Computed values

Calculations on C2H7N7O [P21/c] with r2SCAN+rVV10 yield a main component V<sub>zz</sub> of the EFG tensor at O of 13.3 ×10²¹ V/m², a η<sub>Q</sub>(O) of 0.53, an O NQCC (absolute value) of 8.26 MHz and a highest zero-field quadrupole resonance frequency of the O nuclei of 2.36 MHz.
Calculations on SrCu<sub>6</sub>Ga<sub>6</sub> [Immm] with DFT (r2SCAN) yield a main component V<sub>zz</sub> of the EFG tensor at Sr of -2.21 ×10²¹ V/m², a η<sub>Q</sub>(Sr) of 0.54, a Sr NQCC (absolute value) of 16.3 MHz and a highest zero-field quadrupole resonance frequency of the Sr nuclei of 2.65 MHz.
Calculations on VCo<sub>2</sub>Ni<sub>5</sub> [Fmm2] with DFT (r2SCAN) yield a main component V<sub>zz</sub> of the EFG tensor at V of -1.60 ×10²¹ V/m², a η<sub>Q</sub>(V) of 0.95, a V NQCC (absolute value) of 2.02 MHz, a highest zero-field quadrupole resonance frequency of the V nuclei of 0.390 MHz, a main component V<sub>zz</sub> of the EFG tensor at Co of 1.22 ×10²¹ V/m² and a η<sub>Q</sub>(Co) of 0.99.
With DFT (r2SCAN), we obtain for TlCr(SeO4)2 [P-3] a main component V<sub>zz</sub> of the EFG tensor at Tl of 7.28 ×10²¹ V/m², a η<sub>Q</sub>(Tl) of 0.00, a main component V<sub>zz</sub> of the EFG tensor at Cr of -1.18 ×10²¹ V/m², a η<sub>Q</sub>(Cr) of 0.03, a Cr NQCC (absolute value) of 4.27 MHz and a highest zero-field quadrupole resonance frequency of the Cr nuclei of 2.13 MHz.
With DFT (r2SCAN), we obtain for Y<sub>3</sub>Mg<sub>4</sub>Au<sub>4</sub> [Immm] a main component V<sub>zz</sub> of the EFG tensor at Mg of -1.13 ×10²¹ V/m², a η<sub>Q</sub>(Mg) of 0.44, a Mg NQCC (absolute value) of 5.44 MHz and a highest zero-field quadrupole resonance frequency of the Mg nuclei of 1.57 MHz.
Calculations on Zr<sub>2</sub>Co<sub>3</sub>Ga<sub>5</sub> [Ibam] with DFT (r2SCAN) yield a main component V<sub>zz</sub> of the EFG tensor at Zr of 8.66 ×10²¹ V/m², a η<sub>Q</sub>(Zr) of 0.10, a Zr NQCC (absolute value) of 36.9 MHz and a highest zero-field quadrupole resonance frequency of the Zr nuclei of 11.0 MHz.
With DFT (r2SCAN), we obtain for YZrTaN<sub>3</sub> [P2<sub>1</sub>/m] a main component V<sub>zz</sub> of the EFG tensor at Ta of 5.96 ×10²¹ V/m², a η<sub>Q</sub>(Ta) of 0.85, a Ta NQCC (absolute value) of 457 MHz and a highest zero-field quadrupole resonance frequency of the Ta nuclei of 90.3 MHz.
Calculations on Tl<sub>3</sub>(HSeO<sub>4</sub>)(SeO<sub>4</sub>) [Cm] with DFT (r2SCAN) yield a main component V<sub>zz</sub> of the EFG tensor at H of 1.88 ×10²¹ V/m², a η<sub>Q</sub>(H) of 0.27, a H NQCC (absolute value) of 0.130 MHz and a highest zero-field quadrupole resonance frequency of the H nuclei of 0.106 MHz.
With r2SCAN+rVV10, we obtain for C<sub>9</sub>H<sub>12</sub>BrNO<sub>3</sub>S [P-1] a main component V<sub>zz</sub> of the EFG tensor at N of -12.0 ×10²¹ V/m², a η<sub>Q</sub>(N) of 0.06, a N NQCC (absolute value) of 5.95 MHz, a highest zero-field quadrupole resonance frequency of the N nuclei of 4.55 MHz, a main component V<sub>zz</sub> of the EFG tensor at S of 4.48 ×10²¹ V/m² and a η<sub>Q</sub>(S) of 0.29.
Calculations on Zr3Ni2Si4 [C2/m] with DFT (r2SCAN) yield a main component V<sub>zz</sub> of the EFG tensor at Ni of 2.15 ×10²¹ V/m², a η<sub>Q</sub>(Ni) of 0.44, a Ni NQCC (absolute value) of 8.41 MHz and a highest zero-field quadrupole resonance frequency of the Ni nuclei of 4.34 MHz.
Calculations on BaTiRhP2 [I-4m2, #119] with DFT (r2SCAN) yield a main component V<sub>zz</sub> of the EFG tensor at Ba of -8.85 ×10²¹ V/m², a η<sub>Q</sub>(Ba) of 0.00, a Ba NQCC (absolute value) of 50.5 MHz, a highest zero-field quadrupole resonance frequency of the Ba nuclei of 25.3 MHz, a main component V<sub>zz</sub> of the EFG tensor at Ti of 4.27 ×10²¹ V/m² and a η<sub>Q</sub>(Ti) of 0.00.
With DFT (r2SCAN), we obtain for Ag5Zn [R32] a main component V<sub>zz</sub> of the EFG tensor at Zn of 0.42 ×10²¹ V/m², a η<sub>Q</sub>(Zn) of 0.00, a Zn NQCC (absolute value) of 1.24 MHz and a highest zero-field quadrupole resonance frequency of the Zn nuclei of 0.373 MHz.